Computed values

## monoclinic Ta2NbPO10 (Cm)
HSE06 results
calculated energy band gap: 3.72 eV

## rhombohedral HgZn3S2Se2 (R3m), (0001) biaxial strain, ε = +1%
PBEsol results
remark: doubtful: the gap is so narrow that the bands may be crossed or inverted
calculated energy band gap: 0.14 eV

## orthorhombic In3Al3PSb5 (Pmm2)
HSE06 results
calculated energy band gap: 0.00 eV

## triclinic C20H20S2 (P-1), at a pressure of 2 GPa
HISS results
calculated energy band gap: 3.43 eV

## PbSn4O9 (C2)
evGW@r2SCAN results
calculated energy band gap: 4.67 eV

## monoclinic SnSi7C2 (Cm), (001) biaxial strain, ε = -1.6%
HSE06 results
remark: doubtful
calculated energy band gap: 0.23 eV

## cubic C12O12Ru4S4 (I-43m)
HSE06 results
calculated energy band gap: 3.51 eV

## tetragonal Cs2MnF5 (P4/mmm)
HSE06 results
remark: not the ground state
calculated energy band gap: 3.21 eV